{"formula": "adsorbate-free Ni(111) surface", "case": "ordered monolayer of the thiol C10H5F17S (R-SH → RS* + ½ H2, R = 1H,1H,2H,2H-perfluorodecyl), packing density 3.21 molecules/nm², 1 per supercell", "xc": "BEEF-vdW on rev-vdW-DF2 geometries", "remark": "not checked against measurements; uncertain by about 0.2 μB", "adsorption-induced change in the spin magnetic moment of the ferromagnetic slab [μB per molecule]": -0.5}
{"formula": "adsorbate-free Co(0001) surface", "case": "ordered monolayer of the phosphonic acid C10H6F17O3P (R-PO(OH)2 → RPO3* + H2, R = 1H,1H,2H,2H-perfluorodecyl), packing density 3.17 molecules/nm², 1 per supercell", "xc": "optB88-vdW on rev-vdW-DF2 geometries", "remark": "not checked against measurements; uncertain by about 0.2 μB", "adsorption-induced change in the spin magnetic moment of the ferromagnetic slab [μB per molecule]": 0.3}